With r²SCAN+D3(BJ)-ATM, we obtain for a neutral Ca-on-In antisite (CaIn) in double perovskite Ca2OsInO6 (40-site supercell, all Δμ = 0 relative to the elemental phases) (remark: not the ground state) a defect formation energy of -2.47 eV. Calculations on a neutral C vacancy (site 1 of 3) in NbTi5C6 [P-3m1] (48-atom cell, from the pure elements) with PBEsol yield a defect formation energy of 1.00 eV. Calculations on a neutral vanadium-site vacancy (v_V) (site 2 of 2) in tetragonal V4W3 [I4/mmm, no. 139] (V-rich case, periodic cell with 35 atoms) with PET-MAD-S 1.6 (machine-learned potential) yield a defect formation energy of 3.77 eV. Calculations on a neutral As-on-Al antisite (site 2 of 3) in Al6PAs5 [P-4m2] (48-atom cell, from the pure elements) with HSE06 (remark: doubtful: it includes the strain energy of another functional's geometry) yield a defect formation energy of 2.84 eV. Calculations on a neutral Zn interstitial (Zn_i) in monoclinic Cd2ZnSSe2 [Pm, no. 6] (48-site supercell, all Δμ = 0 relative to the elemental phases) with PBEsol+D3(BJ) (remark: doubtful: it includes the strain energy of another functional's geometry) yield a defect formation energy of 1.74 eV. With PET-OMat-S (machine-learned potential), we obtain for a neutral Cu-on-Ti antisite in Cu2Ti3CrS8 [R-3m] (28-atom cell, from the pure elements) (remark: not the ground state) a defect formation energy of 3.79 eV. Calculations on a neutral As-on-Al antisite (AsAl) (site 3 of 6) in rhombohedral GaAl6PAs6 [R3m, no. 160] (42-site supercell, all Δμ = 0 relative to the elemental phases) with r2SCAN yield a defect formation energy of 2.74 eV. With rev-vdW-DF2, we obtain for a neutral Se interstitial (Se_i) in trigonal TaW3Se5Te3 [P3m1, no. 156] (48-site supercell, all Δμ = 0 relative to the elemental phases) (remark: doubtful: it includes the strain energy of another functional's geometry) a defect formation energy of 2.80 eV.